C3Mo4Sn3Ti2 [C2/c] by r²SCAN → distance between the nearest molybdenum and carbon atoms 2.12 Å, distance between the nearest titanium and carbon atoms 2.14 Å, distance between the nearest molybdenum and tin atoms 2.92 Å
CsGdS2 [R-3m] by HSE06 → theoretical bandgap 3.0 eV
calcium carbonate [P321] by HSE06 → theoretical minimum direct energy gap 7.41 eV, theoretical band gap with SOC 7.04 eV
Ce2RbSe6 [Immm] by r²SCAN+rVV10 → mean energy of the filled selenium 4p states measured from the Fermi level -2.66 eV
K3NaNp2S6 [C2/m] by r²SCAN+rVV10 → distance between the nearest neptunium and sulfur atoms 2.71 Å, distance between the nearest sodium and sulfur atoms 2.91 Å, distance between the nearest potassium and sulfur atoms 3.07 Å
Hf2Rh3Zr [P-3m1] by r²SCAN → spectral position of the reflectivity minimum 400 nm, reflectance at the dip minimum 36 %
KSb2F7 [P21/c] by HSE06 → theoretical bandgap 5.5 eV
C4H6HgN8 [I41/a] by r²SCAN+rVV10 → effective mass of conduction electrons within the a–b plane 0.72 m_e, conduction-band effective mass along c 1.1 m_e
Ag2Ba3Zn2 [Immm] by r²SCAN → absorption cross section per unit volume of a small sphere in water from 400 to 700 nm 42 μm²/μm³, absorption cross section per unit volume of a small sphere in water from 700 to 1350 nm 5.8 μm²/μm³
C4CaNi3O12 [R32] by HSE06 → magnitude of the largest Ni magnetic moment within atomic spheres 1.74 μB
Ag2CoH9Rb3 [R-3m] by HSE06 → magnitude of the largest Ag magnetic moment within atomic spheres 0.14 μB, magnitude of the largest Co magnetic moment within atomic spheres 0.12 μB, magnitude of the largest H magnetic moment within atomic spheres 0.10 μB
CuH12N2O6Sn [P-1] by r²SCAN+rVV10 → ΔE_hull 17 meV atom⁻¹, energy of cohesion 3.76 eV atom⁻¹, crystallographic density D_x 3.18 g/cm3, formation energy per atom including spin-orbit coupling -0.924 eV atom⁻¹
Ca8RhPt2 [Cm] by r²SCAN → N(E_F) including spin-orbit coupling 0.45 per eV per atom, atomisation energy per atom including spin-orbit effects 3.40 eV atom⁻¹
HfPSbTi [P63mc] by r²SCAN → n(Sb 5p) per atom summed over filled states 3.6, mean energy of the filled antimony 5p states measured from the Fermi level -3.07 eV, n(P 3p) per atom summed over filled states 3.8, mean energy of the filled phosphorus 3p states measured from the Fermi level -4.25 eV
PdY2Zn2 [C2/m] by r²SCAN → ρλ along the worst axis 39.0 ×10⁻¹⁶ Ω m²
ScSe4Ti2 [C2/m] by r²SCAN → largest spin magnetic moment in an atom-centered sphere 0.99 μB